compound & symmetry & case & functional & remark & specific surface energy [J m-2] \\
\hline
Rh2Ge & Pnma & (100) surface, 5.4 Å film & HSE06 & doubtful: it includes the strain energy of another functional's geometry & 1.97 \\
CaNiAgGe & P4/nmm & (100) surface, 5.9 Å film & PBEsol & - & 0.89 \\
ordered Cd0.75Hg0.25O (110) surface & Pmn2_1, orthorhombic & slab thickness = 9.6 Å & LDA & doubtful: it includes the strain energy of another functional's geometry & 1.02 \\
ordered In0.2Al0.8P0.8As0.2 (11-20) surface & R3m, rhombohedral & slab thickness = 5.9 Å & PET-OMAD-S+D3(BJ) (machine-learned potential) & - & 1.18 \\
U2Co2Al & P4/mbm & (100) surface, 3.5 Å film & PBEsol+SOC & - & 2.32 \\
Zr2Ni7 (001) surface & C2/m, monoclinic & slab thickness = 11.9 Å & EAM (force field) & - & 2.02 \\
Ti3B3N (001) surface & Cmcm, orthorhombic & slab thickness = 7.5 Å & PBEsol & - & 3.59 \\
AgAlS2 (100) surface & Pna2_1, orthorhombic & slab thickness = 13.2 Å & r2SCAN+D4 & - & 0.66 \\
MgNi5 (100) surface & Cmmm, orthorhombic & slab thickness = 10.7 Å & SOGGA & doubtful: it includes the strain energy of another functional's geometry & 2.30 \\
VWPd4 (110) surface & P4/mmm, tetragonal & slab thickness = 7.7 Å & r2SCAN & - & 2.19 \\
ordered Cd0.5Zn0.5S (110) surface & Pmn2_1, orthorhombic & slab thickness = 10.2 Å & r2SCAN+rVV10+SOC & doubtful: it includes the strain energy of another functional's geometry & 0.53 \\
Sr3CaZn2 & P4mm & (110) surface, 5.4 Å film & r2SCAN & - & 0.49 \\
ordered Cd0.6Hg0.4S0.8Se0.2 (100) surface & I-4m2, tetragonal & slab thickness = 6.3 Å & r2SCAN & - & 0.39 \\
Ag5Cu3 (100) surface & I4mm, tetragonal & slab thickness = 3.9 Å & WC & doubtful: it includes the strain energy of another functional's geometry & 1.44 \\
ScAg8 (100) surface & I4/mmm, tetragonal & slab thickness = 8.6 Å & r2SCAN & - & 1.06 \\
AuGaS2 (010) surface & Cc, monoclinic & slab thickness = 4.2 Å & rev-vdW-DF2 & doubtful: it includes the strain energy of another functional's geometry & 0.13 \\
ScSb (11-20) surface & P6_3/mmc, hexagonal & slab thickness = 4.1 Å & SevenNet-l3i5 (machine-learned potential) & - & 0.89 \\
KScS2 (11-20) surface & R-3m, rhombohedral & slab thickness = 3.8 Å & LDA & doubtful: it includes the strain energy of another functional's geometry & 0.56 \\
PtAu2 (11-20) surface & P-3m1, trigonal & slab thickness = 7.1 Å & GAM & doubtful: it includes the strain energy of another functional's geometry & 1.03 \\
Rh5Zn (101) surface & P4/mmm, tetragonal & slab thickness = 5.2 Å & HSE06 & doubtful: it includes the strain energy of another functional's geometry & 2.31 \\
CuVO3 (010) surface & Cm, monoclinic & slab thickness = 6.3 Å & vdW-DF2 & doubtful: it includes the strain energy of another functional's geometry & 0.78 \\
SrMgAu2Zn2 (11-20) surface & P-3m1, trigonal & slab thickness = 9.0 Å & PBEsol & - & 0.99 \\
Y5CS5 & C2/m & (100) surface, 11.5 Å film & SevenNet-0 (machine-learned potential) & - & 1.13 \\
LiBeN (001) surface & P2_1/c, monoclinic & slab thickness = 4.7 Å & HISS & doubtful: it includes the strain energy of another functional's geometry & 2.73 \\
LaFeAl4 (001) surface & Pmma, orthorhombic & slab thickness = 13.8 Å & optPBE-vdW & doubtful: it includes the strain energy of another functional's geometry & 1.23 \\
Y6SiTe3S2 & C2/m & (100) surface, 10.0 Å film & HSE06 & doubtful: it includes the strain energy of another functional's geometry & 1.20 \\
Cs2NbSeCl5 (100) surface & I4mm, tetragonal & slab thickness = 10.9 Å & LDA & doubtful: it includes the strain energy of another functional's geometry & 0.12 \\
TaVCrC2 (11-20) surface & R3m, rhombohedral & slab thickness = 5.9 Å & HISS & doubtful: it includes the strain energy of another functional's geometry & 2.35 \\
TlGaO2 (010) surface & Ima2, orthorhombic & slab thickness = 12.0 Å & PBEsol & - & 0.83 \\
Ba3FeSb2O6 (10-10) surface & P-3m1, trigonal & slab thickness = 10.0 Å & r2SCAN & not the ground state & 0.45 \\
CaAuBiSe3 (010) surface & P2_1/m, monoclinic & slab thickness = 8.1 Å & r2SCAN & doubtful: it includes the strain energy of another functional's geometry & 0.41 \\
Ba3Zn4Ge2 (010) surface & C2/m, monoclinic & slab thickness = 4.4 Å & PET-OMAD-S (machine-learned potential) & - & 0.67 \\